optB86b-vdW run on rhombohedral MnZrO3 (R-3, rhombohedral), Mn_i^{0}, 40-atom cell, μi = μi(pure element) (remark: doubtful: it includes the strain energy of another functional's geometry) finished: formation enthalpy = 4.3 eV